NiCr2O7 (nickel chromium oxide) in Cmcm, temperature: 300 | r2SCAN+U | relative weight of four-phonon processes in the scattering of heat-conducting phonons at 300 K (r2SCAN+U Boltzmann transport): 38.4 % | mean free path at which the normalized cumulative κ_ph reaches 0.5 at 300 K in r²SCAN+U BTE calculations: 2.8 nm